Calculated properties

CoRh3 (Pm-3m) | r²SCAN | N(E_F) 0.98 per eV per atom
Ti2Ni3Sn2 (R3m) | r²SCAN | N(E_F) 0.49 per eV per atom
CoIrMg (Imma) | r²SCAN | N(E_F) 0.48 per eV per atom
Ga3MnY3 (C2/m) | r²SCAN | N(E_F) 0.47 per eV per atom
CuMnPd6 (Fm-3m) | r²SCAN | N(E_F) 1.00 per eV per atom
CuMg4Pt5 (P4/mmm) | r²SCAN | N(E_F) 0.26 per eV per atom
FeNiRuAl (F-43m) | r²SCAN | N(E_F) 0.56 per eV per atom
Ni3Sb2Se2 (C2/m) | r²SCAN | N(E_F) 0.32 per eV per atom
CuZnZr (Immm) | r²SCAN | N(E_F) 0.53 per eV per atom
HfRh8Sb2 (Immm) | r²SCAN | N(E_F) 0.68 per eV per atom
Ni2Cu3 (R-3m) | r²SCAN | N(E_F) 0.85 per eV per atom
Cu6GaY2 (P-3m1) | r²SCAN | N(E_F) 0.42 per eV per atom
Ni3Sc3Zn8 (Immm) | r²SCAN | N(E_F) 0.53 per eV per atom
Ru2AlGe (P4/mmm) | r²SCAN | N(E_F) 0.48 per eV per atom
Co2RuIr9 (P4/mmm) | r²SCAN | N(E_F) 0.86 per eV per atom
Sc4GaSnN2 (P-6m2) | r²SCAN | N(E_F) 0.43 per eV per atom